At the r²SCAN level, Al3 La2 Pt4 Sn1 in #115 shows a La 5d PDOS per atom integrated over occupied states of 2.0, a centre of gravity of the occupied La 5d states with respect to the Fermi energy of -2.70 eV, a La 4f PDOS per atom integrated over occupied states of 0.2, a centre of gravity of the occupied La 4f states with respect to the Fermi energy of -2.12 eV, a Pt 5d PDOS per atom integrated over occupied states of 9.0 and a centre of gravity of the occupied Pt 5d states with respect to the Fermi energy of -3.72 eV.

According to r²SCAN, O4 Sb1 Y1 in #2 has an Y 4d PDOS per atom integrated over occupied states of 1.1, an yttrium 4d band centre (filled states only, valence band top at zero) of -2.26 eV, a Sb 5s PDOS per atom integrated over occupied states of 0.7, an antimony 5s band centre (filled states only, valence band top at zero) of -7.77 eV, a Sb 5p PDOS per atom integrated over occupied states of 1.1 and an antimony 5p band centre (filled states only, valence band top at zero) of -4.38 eV.

According to r²SCAN, Ca1 Ga2 O6 Sn1 in #146 has a Ga 4s PDOS per atom integrated over occupied states of 0.6, a gallium 4s band centre (filled states only, valence band top at zero) of -5.51 eV, a Ga 4p PDOS per atom integrated over occupied states of 0.8, a gallium 4p band centre (filled states only, valence band top at zero) of -3.19 eV, a Sn 5s PDOS per atom integrated over occupied states of 0.7 and a tin 5s band centre (filled states only, valence band top at zero) of -5.85 eV.

According to r²SCAN, Bi2 Sc6 Si1 in #189 has a Sc 3d PDOS per atom integrated over occupied states of 1.9, a centre of gravity of the occupied Sc 3d states with respect to the Fermi energy of -1.46 eV, a Si 3p PDOS per atom integrated over occupied states of 3.4, a centre of gravity of the occupied Si 3p states with respect to the Fermi energy of -2.61 eV, a Bi 6s PDOS per atom integrated over occupied states of 1.6 and a centre of gravity of the occupied Bi 6s states with respect to the Fermi energy of -11.58 eV.